Computed values

CsLi2H6N3 (Cmcm), Cd_Li, 25% Cd / r²SCAN / theoretical largest Eg near the Fermi energy 2.095 eV / theoretical highest occupied to lowest unoccupied eigenvalue gap 0.000 eV